DFT results

Q: What does DFT (r2SCAN) give for the 197Au nuclear gamma resonance (NGR) spectrum of trigonal NiAuSn2 intermetallic (space group P-3m1)?
A: The quadrupole splitting (Au) is -2.52 mm/s, the field gradient Vzz (Au) is -23.8 ×10²¹ V/m² and the field gradient's asymmetry (Au) is 0.00.

Q: What does hybrid DFT (HSE06) give for a P-for-S substitution in chalcopyrite silver aluminum disulfide?
A: The transition level above valence band (+1/0) is 0.22 eV.

Task: estimate the r2SCAN+SOC result for conduction-band electrons in hexagonal molybdenum(IV) telluride (MoTe2) (space group P-6m2) (remark: The undoped crystal's own electrons and holes change the coefficient by 10 μV/K or more up to 10¹⁹ per cm³ at 900 K, and the second set's often at heavier doping and lower temperature too. Those values hang on the gap, and on giving electrons and holes the same relaxation time. r2SCAN usually makes a gap too narrow. HSE06 gives these bands a gap of 1.17 eV).
Answer: highest power factor over relaxation time (300 K) 22 ×10¹⁰ W/(m K² s) and highest power factor over relaxation time (600 K) 52 ×10¹⁰ W/(m K² s)

Q: What does r2SCAN with HSE06 band edges give for a W-for-Sb substitution in rhombohedral lithium hexafluoroantimonate(V) (LiSbF6) (space group R-3) (remark: further charges may be stable)?
A: The transition level above valence band (+1/0) is 5.42 eV and the transition level below conduction band (+1/0) is 2.34 eV.

Q: What does DFT (r2SCAN) give for orthorhombic FeRhPt intermetallic (space group Cmcm)?
A: The field gradient's asymmetry (Fe) is 0.11, the field gradient's asymmetry (Rh) is 0.90, the field gradient Vzz (Pt) is 3.14 ×10²¹ V/m² and the field gradient's asymmetry (Pt) is 0.28.

Q: What does r2SCAN shifted to the HSE06 gap give for BiMgF6 (space group R-3)?
A: The refractive index at 589 nm (across c) is 1.58 and the refractive index at 589 nm (along c) is 1.25.

Q: What does r2SCAN+SOC give for tetragonal MnFeCo2 intermetallic (space group P4/mmm)?
A: The magnetic anisotropy constant is -0.24 MJ/m³ and the magnetic anisotropy energy is -0.017 meV per magnetic atom.

Task: estimate the DFT (r2SCAN) result for tetragonal CuGa2AsS2 (space group I-4m2).
Answer: rms displacement along one axis at 0 K (Cu) 0.053 Å, rms displacement along one axis at 0 K (Ga) 0.043 Å, rms displacement along one axis at 0 K (As) 0.040 Å and rms displacement along one axis at 0 K (S) 0.049 Å

Task: estimate the r2SCAN+D3 result for Ni2Mo3O8 (space group P63mc) (remark: D3 may have made this false).
Answer: volume 11 Å³/atom

Q: What does r2SCAN+rVV10 with HSE06 band edges give for the Zn2SnO4 (100) [spinel (110)]/BaAu2P4 (001) heterointerface?
A: The valence offset (film less substrate) is -2.46 eV and the conduction offset (film less substrate) is -0.40 eV.

Task: estimate the r2SCAN+SOC result for Ti5MnFe6 (space group Immm).
Answer: orbital moments (spins along b, Mn) 0.008 μB and orbital moments (spins along a, Mn) 0.008 μB

Q: What does r2SCAN with HSE06 band edges give for a Fe-for-In substitution in orthorhombic indium aluminum nitride (In2AlN3) (space group Cmc21) (in equilibrium with the phases into which the crystal would decompose)?
A: The formation energy with Fermi level at valence band top (charge +3) is -0.24 eV, the formation energy with Fermi level at valence band top (charge +2) is -0.13 eV and the formation energy with Fermi level at valence band top (charge +1) is 0.15 eV.